Ir2Ni5Ga (Fmmm), (110) surface, 10.4 Å film by HSE06 → vacuum work function 5.03 eV
Ni6In2N (Fm-3m), (111) surface, 17.3 Å film by LDA → vacuum work function 4.89 eV
RhAu2Zn3(110) (No. 123), thickness t = 8.6 Å by PBEsol → vacuum work function 4.88 eV
Ca6IrAg5(100) (No. 65), thickness t = 7.6 Å by r2SCAN+D3(BJ)-ATM → vacuum work function 2.90 eV
HfZr2C3, (10-10)-oriented film, roughly 11 Å in thickness, corresponding to a {211} face of the cubic parent by HSE06 → vacuum work function 3.54 eV
TaPtSe2Te2 (No. 6), 2D sheet, layer number N = 1 by r2SCAN+D3(BJ) (remark: doubtful) → vacuum work function 4.43 eV
Cu2Sb2S5, Sn-on-Sb substitution in a sheet, site fraction 1/8 by LDA → vacuum work function 6.08 eV
Y2Hf2Ir3(10-11) (No. 166), thickness t = 11.7 Å by r²SCAN → vacuum work function 3.26 eV
HfAu2Al(10-10) (No. 194), thickness t = 7.6 Å by WC → vacuum work function 4.32 eV
YC (yttrium monocarbide) (No. 12), (010) surface plane, thickness t = 8.7 Å by r2SCAN+SOC → vacuum work function 3.20 eV
Sc5AuAl4 (P4/mmm), (110) surface, 9.5 Å film by HSEsol → vacuum work function 3.65 eV
AuAl (P4/nmm), (100) surface, 10.6 Å film by vdW-DF-cx → vacuum work function 4.33 eV
NiPS(010) (No. 14), thickness t = 8.2 Å by HSE06 → vacuum work function 5.55 eV
Ta10Nb, (001) film, about 7 Å thick ({510} on the underlying cubic axes) by LDA → vacuum work function 4.08 eV
YRhSb(110) (No. 216), thickness t = 4.6 Å by AM05 → vacuum work function 3.00 eV
Mg5Hf3(110) (No. 123), thickness t = 11.0 Å by PBEsol → vacuum work function 3.75 eV
PdAuSb2(10-10) (No. 164), thickness t = 11.1 Å by PBEsol → vacuum work function 4.56 eV
MnCo4Ga5 (P4/mmm), (110) surface, 5.9 Å film by PBEsol → vacuum work function 4.81 eV
ScCuIn(11-20) (No. 194), thickness t = 6.7 Å by r2SCAN+SOC → vacuum work function 4.30 eV
LuCo2Ge2(100) (No. 139), thickness t = 3.9 Å by LDA → vacuum work function 4.64 eV
GeSbTe3, S-on-Te substitution (next to 1 Ge and 2 Sb) in a sheet, 8.33% S-doped by r²SCAN (remark: doubtful) → vacuum work function 5.16 eV
corundum-type vanadium trioxide(11-20), thickness t = 7.2 Å by r2SCAN+D3(BJ) (remark: doubtful) → vacuum work function 4.18 eV [experiment: V2O3 (R-3c): work function 4.9 eV (photoemission spectroscopy)]
Ti4C2AsP (P-6m2), (11-20) surface, 6.3 Å film by v2-sregTM → vacuum work function 4.10 eV
Au5Ag4In2(010) (No. 55), thickness t = 9.3 Å by PBEsol → vacuum work function 4.52 eV
WAs(110) (No. 109), thickness t = 7.1 Å by r2SCAN+rVV10 → vacuum work function 4.58 eV
Pd2AuBi(110) (No. 225), thickness t = 9.3 Å by r2SCAN+SOC → vacuum work function 4.61 eV
MgTm(110) (No. 221), thickness t = 5.4 Å by PBEsol+SOC → vacuum work function 3.39 eV
V3Cr5 (P4/mmm), (110) surface, 8.1 Å film by r²SCAN → vacuum work function 4.83 eV
LaCoSb2(100) (No. 129), thickness t = 10.9 Å by WC → vacuum work function 3.74 eV
Sc6RuGa2(10-10) (No. 189), thickness t = 6.6 Å by PBEsol → vacuum work function 3.46 eV
Cr2As (P4/nmm), (001) surface, 6.2 Å film by TASK (remark: doubtful) → vacuum work function 3.51 eV
Sc2InN3(001) (No. 59), thickness t = 9.6 Å by PBEsol → vacuum work function 4.53 eV